Simulation summary

3C-SiC:Cd (F-43m, [Cd] = 1.5×10²¹ cm⁻³, 3.12% of C sites), periodic array of neutral dopants, at the undoped r2SCAN lattice, no spin-orbit coupling by TASK on r²SCAN geometries (remark: not checked against measurements; its carriers are neither clearly free nor bound; the conduction band edge is ill-defined) => minority-spin energy shift of the lowest split CBM component (doped minus undoped) -0.218 eV, spectral weight carried by the lowest level split from the bottom of the conduction band, for minority spin 27 %, ΔE on doping, 2nd-lowest split CBM level (minority spin) 0.263 eV, spectral weight of the second-lowest CBM-derived level (minority spin) 63 %
Al-site-doped AlN (P63mc, [Sn]/([Sn]+[Al]) = 6.25%, N_Sn = 3.0×10²¹ cm⁻³), periodic array of neutral dopants, at the undoped r2SCAN lattice, no spin-orbit coupling by HSE06 on r²SCAN geometries (remark: not checked against measurements; the conduction band edge is ill-defined) => doping-induced shift of the lowest majority-spin CBM sublevel -2.238 eV, majority-spin spectral weight of the lowest CBM sublevel 40 %, change in energy on doping of the second-lowest component of the split majority-spin conduction band edge 0.305 eV, spectral weight of the second-lowest level into which the conduction band edge splits, majority spin 47 %
InAlP2 (P-4m2) with 6.25% of the P sites occupied by Se (1.4×10²¹ cm⁻³), ordered alloy, periodic array of neutral dopants, at the undoped r2SCAN lattice, no spin-orbit coupling by LAK on r²SCAN geometries (remark: not checked against measurements) => change in energy on doping of the lowest level arising from the conduction band edge splitting -0.245 eV, fraction of conduction-band-edge spectral weight in the lowest of the split levels 42 %, energy of the second-lowest split conduction-band-edge level in the doped crystal relative to the undoped edge 0.061 eV, unfolded spectral weight of the second-lowest component of the split conduction band minimum 50 %
heavily C-doped InAlP2 (P-4m2) with 6.25% substitution on the Al sublattice (6.8×10²⁰ cm⁻³), ordered alloy, periodic array of neutral dopants, at the undoped r2SCAN lattice, site symmetry m, no spin-orbit coupling by DFT-r2SCAN (remark: not checked against measurements; another form is close in energy, and other methods may prefer it) => minority-spin energy shift of the lowest split CBM component (doped minus undoped) -0.474 eV, spectral weight carried by the lowest level split from the bottom of the conduction band, for minority spin 13 %, ΔE on doping, 2nd-lowest split CBM level (minority spin) -0.022 eV, spectral weight of the second-lowest CBM-derived level (minority spin) 12 %, third-lowest conduction band edge sublevel shift on doping (minority spin) 0.087 eV, w3 of the split conduction band minimum (minority spin) 37 %